DFT results

With DFT-r2SCAN, we obtain for CsCr4O8 [I4/m] a total magnetic moment per atom of 0.69 μB per atom. Calculations on LaMn5As3 (lanthanum manganese arsenide) [#63] with DFT-PBE yield a total magnetic moment per atom of 0.00 μB per atom.